Calculated properties

r2SCAN on HSE06 geometries run on InGaZnO4 (space group P2/m, no. 10), nearest-neighbor N_O–N_O pair, Ga and Zn ordered in rows, charge -1, spin 1/2, on the O site with 2 Ga and 2 Zn at a mean 2.03 Å and the O site with 2 Ga and 2 Zn at a mean 2.03 Å, about C1 symmetry, nucleus: N with 2 Ga at 1.86 to 1.87 Å and 2 Zn at 1.94 to 2.07 Å, part of the defect, 3.32 Å from the atom with the most spin (remark: in a test radical the isotropic part was over 25% off the all-electron value) finished: isotropic ¹⁴N hyperfine coupling a = 0.20 MHz, axial ¹⁴N hyperfine coupling b (A∥ = a + 2b) = 0.62 MHz